BaPt4Si4 in I4/m, (001) surface, 9.2 Å film
functional: r2SCAN+SOC
remark: doubtful: it includes the strain energy of another functional's geometry
specific surface energy: 1.10 J/m2

orthorhombic Ga₄In₄As₃Sb₅ in Pmm2, Sb-site Sn (site 2 of 5), 1 in every 10 substituted
functional: r2SCAN
remark: doubtful
total magnetization of the cell: 0.111 Bohr magnetons
largest local magnetic moment (spin contribution): 0.012 Bohr magnetons

CaScSe2 in P4/mmm
functional: r2SCAN+rVV10
remark: doubtful: it includes the strain energy of another functional's geometry
ΔHf: -2.00 eV/atom

Ca2Ni4PAs3 in C222, Si substituting for As (4-fold site), 1 in 9
functional: r2SCAN
near-Fermi-level density of states (DOS, window half-width ≈ 0.4 eV): 0.547 states/eV per atom

tetragonal Ag₃Au₁₂Mn in P4/mmm, neutral Au-site vacancy (site 2 of 5), 32-atom host supercell
functional: r2SCAN
spin polarization near EF: -6.78 %
total magnetization of the cell: 9.292 Bohr magnetons
largest local magnetic moment (spin contribution): 4.476 Bohr magnetons

trigonal PbCs₂Cl₆ in P3̄, neutral Cl-site vacancy, 27-atom host supercell
functional: r2SCAN
calculated width of the largest electronic gap close to EF: 3.057 eV
calculated E_LUMO − E_HOMO: 0.276 eV

SrAl2Ge2O8 in P-3
functional: SevenNet-l3i5 (machine-learned potential)
bulk modulus B0: 81 GPa

monoclinic VTa₂O₆ in C2/m, O-site F (next to 1 Ta), 1 in every 24 substituted
functional: r2SCAN
total magnetization of the cell: 13 Bohr magnetons
largest local magnetic moment (spin contribution): 2.387 Bohr magnetons

triclinic Al₁₁PdLa in P1̄
functional: r2SCAN
near-Fermi-level density of states (DOS, window half-width ≈ 0.4 eV): 0.405 states/eV per atom

tetragonal Cd₂SSe (110) in I4̄2d, film thickness 4.2 Å
functional: HSE06
specific surface energy: 0.28 J/m2

HfSn2SiO8 in Immm, (010) surface, 9.8 Å film
functional: HSE06
calculated min. direct gap: 2.689 eV

orthorhombic AgAu in Pmma
functional: OFR2
near-Fermi-level density of states (DOS, window half-width ≈ 0.2 eV): 0.279 states/eV per atom
mean magnitude of the group velocity on the Fermi surface: 11.92 10⁵ m/s

trigonal MoN in P3m1, Mo-site W, 1 in every 18 substituted
functional: r2SCAN
near-Fermi-level density of states (DOS, window half-width ≈ 0.4 eV): 0.549 states/eV per atom

rhombohedral PtCuF₆ in R3̄
functional: PBEsol
polycrystalline shear wave velocity: 1.543 km/s
elastic Debye temperature θD: 223.1 K

MgCd2Zn3S6 in P31m, (10-10) surface, 17.6 Å film
functional: r2SCAN
conduction band minimum below the vacuum level: 3.73 eV

Ni₂PtCo₂, (001)-oriented slab, ~8 Å thick ({110} of the parent tetragonal lattice), outermost Co replaced by Pd
functional: PBEsol
mean nearest-neighbour (NN) spacing: 2.469 Å
z_max − z_min of the atomic positions: 7.448 Å
separation between a replacement atom and the closest atom in the rest of the thin film: 2.511 Å

Mg4CuO5 in I4/mmm, (110) surface, 6.3 Å film
functional: HSE06
remark: doubtful
conduction band minimum below the vacuum level: 3.07 eV

Pt6Te7I in R3m, far pair
functional: rMS-RPBEl
near-Fermi-level density of states (DOS, window half-width ≈ 0.4 eV): 0.347 states/eV per atom

trigonal AlB₃P₂As₂ in P3m1
functional: r2SCAN
cell parameter a: 3.404 Å
c-axis lattice parameter: 11.66 Å

tetragonal Bi₈Ni₃La₄ in P4̄m2, Bi-site Sn (site 2 of 4), 1 in every 16 substituted
functional: r2SCAN
near-Fermi-level density of states (DOS, window half-width ≈ 0.4 eV): 0.649 states/eV per atom

orthorhombic CsPO₂H₂ in Pnma
functional: HSE06
ΔHf: -1.38 eV/atom

hexagonal SnCrO₂ in P6₃/mmc, Cr-site Cu, 1 in every 8 substituted
functional: vdW-DF2
largest local magnetic moment (spin contribution): 2.788 Bohr magnetons

BaRh2P2 in I4/mmm, neutral Ba vacancy, 25-atom cell
functional: vdW-DF3-opt1
near-Fermi-level density of states (DOS, window half-width ≈ 0.4 eV): 0.623 states/eV per atom

Zn2SiO4 in I-42d, Rh substituting for Si, 1 in 6
functional: HSE06
remark: doubtful: it includes the strain energy of another functional's geometry
substitution energy E_sub: 9.42 eV

bcc Cr, Be on a lattice site, 1 in every 32 substituted
functional: r2SCAN
remark: doubtful: the cells may be in different spin or electronic states, so their differences needn't come from the stated change
average distance from the impurity site to the 8 nearest atoms: 2.461 Å

CsKO2 in C2/c
functional: HISS
calculated width of the largest electronic gap close to EF: 4.117 eV
calculated E_LUMO − E_HOMO: 4.117 eV

Mg4NiZn in Fmmm, Sn substituting for Zn, 1 in 4
functional: r2SCAN
near-Fermi-level density of states (DOS, window half-width ≈ 0.4 eV): 0.373 states/eV per atom

hexagonal Al₂ScN₃ in P6̄m2
functional: r2SCAN
cell parameter a: 3.469 Å
c-axis lattice parameter: 12.72 Å

orthorhombic Al₂CoPd₆ in Fmmm
functional: r2SCAN
largest local magnetic moment (spin contribution): 2.153 Bohr magnetons

L12 CuAu₃, Cu-site Na, 1 in every 8 substituted
functional: HSE06
near-Fermi-level density of states (DOS, window half-width ≈ 0.4 eV): 0.238 states/eV per atom

cubic CdMgRb₂F₆ in Fm3̄m, Cd-site Hg, 1 in every 4 substituted
functional: PBEsol
substitution energy E_sub: 2.41 eV

orthorhombic Al₅RuMn₂ in Imm2
functional: PET-OMat-S (machine-learned potential)
polycrystalline shear wave velocity: 3.489 km/s
elastic Debye temperature θD: 486.2 K